First-principles data

With PBEsol on HSE06 geometries, we obtain for the manganese–phosphorus complex (MnGa–PN) in GaN (charge +2, spin 1, about C3v symmetry, nucleus: Ga with 3 N at 1.92 Å and 1 P at 2.27 Å, 3.7 Å from the atom with the most spin, mean of 3 alike) a ⁶⁹Ga quadrupole coupling constant of 20.1 MHz and a Voronoi spin population of the atom of 0.015 electrons. With r2SCAN on HSE06 geometries, we obtain for a cadmium dopant on a gallium site (CdGa) in β-Ga2O3 (space group C2/m) (charge +1, spin 1, on the Ga site with 6 O at a mean 2.00 Å, about Cs symmetry, nucleus: Ga with 4 O at 1.82 to 1.89 Å, 3.33 Å from the atom with the most spin) a ⁶⁹Ga quadrupole coupling constant of 21.2 MHz and a Voronoi spin population of the atom of -0.002 electrons.